Calculated properties

CdCN2 (space group R-3m), +1% biaxial strain in the (0001) plane, other dimensions held
functional: DFT-HSE06
calculated band gap: 3.59 eV

Cu2CdGeSe2S2 (space group P1)
functional: GW (G0W0@r2SCAN)
calculated band gap: 0.76 eV

chalcopyrite CuGaSe2, at 2 GPa
functional: DFT-HSE06
calculated band gap: 1.48 eV
observed: CuGaSe2 (chalcopyrite, I-42d) at ambient pressure: band gap 1.68 eV (300 K)

Ca3CuAl3Ge2 (space group P-62m)
functional: DFT-HSE06
calculated band gap: 0.00 eV

TiSi2C3 (space group P3m1)
functional: evGW0@r2SCAN
calculated band gap: 1.96 eV

CaNiO2 (space group Cmcm)
functional: DFT-PBEsol
calculated band gap: 0.00 eV

Pb2Zn3S2Se3 (space group R3m)
functional: PBE0
calculated band gap: 1.55 eV

Nb2W2CN3 (space group Pmm2), on the lattice of V2W2CN3
functional: HSE03
calculated band gap: 0.00 eV

In4N2PAs (space group I-4), +3% biaxial strain in the (001) plane
functional: HSEsol
calculated band gap: 0.22 eV

Zr2NbIn (space group P4/mmm)
functional: DFT-HSE06
calculated band gap: 0.00 eV

NaAg4Br5 (space group I4/mmm), +0.8% biaxial strain in the (001) plane
functional: DFT-HSE06
calculated band gap: 2.29 eV

Rb2TeBr3Cl3 (space group Cm)
functional: DFT-HSE06
calculated band gap: 3.03 eV